First-principles data

r2SCAN predicts that normal spinel MgIn2S4 has a magnetic moment per atom of 0.0 μB per atom.

HSEsol predicts that vysotskite (PdS) has a magnetic moment per atom of 0.0 μB per atom.

r2SCAN predicts that CaPtAl (Pnma, No. 62) has a magnetic moment per atom of 0.0 μB per atom.

r2SCAN predicts that Dy2CuAl3 (R-3m, No. 166) (remark: 4f moments left out) has a magnetic moment per atom of 0.0 μB per atom.

r2SCAN predicts that Hf2Sb3Te (Cm, No. 8) has a magnetic moment per atom of 0.0 μB per atom.

r2SCAN predicts that YHf3Ir2 (Fd-3m) has a magnetic moment per atom of 0.0 μB per atom.

HSE06 gives Zn3(AsO4)2 (P21/c, No. 14) a magnetic moment per atom of 0.0 μB per atom.

r2SCANh predicts that Ag16ScGa15Te8S24 (P1, No. 1) has a magnetic moment per atom of 0.0 μB per atom.

r2SCAN predicts that LiMgZr (P-3m1) has a magnetic moment per atom of 0.0 μB per atom.

r2SCAN+rVV10 predicts that LaAuSb2 (P4/nmm, No. 129) has a magnetic moment per atom of 0.0 μB per atom.

r2SCAN gives CuAlP2S6 (R3, No. 146) a magnetic moment per atom of 0.0 μB per atom.

r2SCAN predicts that Ti3W13 (Amm2, No. 38) has a magnetic moment per atom of 0.0 μB per atom.

r2SCANh predicts that SrCa15Ge16N32 (I-4, No. 82) has a magnetic moment per atom of 0.0 μB per atom.

r2SCAN+U predicts that Gd2Mo4O15 (P-1, No. 2) (remark: the magnetic order is undecided) has a magnetic moment per atom of 0.0 μB per atom.

r2SCAN+rVV10 gives Rb2Te3 (Pnma, No. 62) a magnetic moment per atom of 0.0 μB per atom.

r2SCAN+U gives YIn11Mo12O48 (Cmmm, No. 65) (remark: the magnetic order is undecided) a magnetic moment per atom of 0.1 μB per atom.

r2SCAN gives OsSi7O16 (C2, No. 5) a magnetic moment per atom of 0.1 μB per atom.

r2SCAN predicts that LiRh4Al3 (I4/mmm, No. 139) has a magnetic moment per atom of 0.0 μB per atom.

r2SCAN+rVV10 predicts that NbAl31Sb8As24 (R3m) (remark: the magnetic order is undecided) has a magnetic moment per atom of 0.0 μB per atom.

HSE06 predicts that Ca3Bi2Ge3O12 (P21/m, No. 11) has a magnetic moment per atom of 0.0 μB per atom.

r2SCAN0 predicts that Mg8Sc15InO32 (R-3m, No. 166) has a magnetic moment per atom of 0.0 μB per atom.

r2SCAN predicts that V3Mn2Ru (P-3m1, No. 164) has a magnetic moment per atom of 0.1 μB per atom.

optB86b-vdW predicts that W3MoSe8 (P-6m2) has a magnetic moment per atom of 0.0 μB per atom.

r2SCAN gives CoNiAl2 (P4/mmm, No. 123) a magnetic moment per atom of 0.2 μB per atom.

r2SCAN+rVV10 predicts that Ca3P2 (C2/m, No. 12) has a magnetic moment per atom of 0.0 μB per atom.

optB86b-vdW gives 1T-TiSe2 (P-3m1) a magnetic moment per atom of 0.0 μB per atom.

HSE06 gives Sc3Ga5O12 (Ia-3d, No. 230) a magnetic moment per atom of 0.0 μB per atom.

r2SCAN predicts that Fe7Pt6 (R-3m) has a magnetic moment per atom of 1.7 μB per atom.

r2SCAN predicts that UIr (Cmcm) (remark: the magnetic order is undecided) has a magnetic moment per atom of 0.0 μB per atom. Experiment gives UIr (P21) a saturation moment per atom of 0.25 μB (ordered moment).

r2SCAN gives LaIr2GaSi (P4/nmm) a magnetic moment per atom of 0.0 μB per atom.

r2SCAN+rVV10 gives TiTa6Re5 (P4/mmm) a magnetic moment per atom of 0.0 μB per atom.

r2SCAN+rVV10 gives Sm16WZn7Sb32 (I-42m, No. 121) (remark: 4f moments left out) a magnetic moment per atom of 0.1 μB per atom.